First-principles data

| formula | space group | case | theory | computed absorption onset relative to the band gap [eV] | real refractive index (589 nm) | birefringence at 589 nm | expt. |
|---|---|---|---|---|---|---|---|
| ordered Mg0.8Cd0.2Te | I-4, #82 | gap: HSE06, wavelength: 589, thickness: 500 | an independent-particle absorption spectrum (r2SCAN, shifted to HSE06's gap) | 0.03 | 2.50 | 0.000 | - |
| Cs2SiS3 | C2/m, #12 | gap: HSE06, wavelength: 589, thickness: 500 | an independent-particle absorption spectrum (r2SCAN, shifted to HSE06's gap) | 0.37 | 1.93 | 0.100 | - |
| Sr3Nb2O8 | R-3m, #166 | gap: G0W0, wavelength: 589, thickness: 500 | an independent-particle absorption spectrum (r2SCAN, shifted to G0W0's gap) | 0.34 | 1.88 | 0.025 | - |
| Y3Sc2Ga3O12 garnet | - | gap: HSE06, wavelength: 589, thickness: 500 | an independent-particle absorption spectrum (r2SCAN, shifted to HSE06's gap) | 0.02 | 1.93 | 0.000 | refractive index = 1.92 (garnet, at 1064 nm) |